[HISS] hexagonal SnMn(10-10) surface (space group P6/mmm), 16.9 Å thick (remark: doubtful): work function = 4.30 eV
[DFT-PBEsol] tetragonal GaInZrSc(110) surface (space group P4mm), 4.3 Å thick: work function = 3.68 eV